When RuRhPt2Al4 (P4mm) is calculated with r2SCAN meta-GGA, the density of states within about 0.2 eV of the Fermi level is 0.256 states/eV per atom.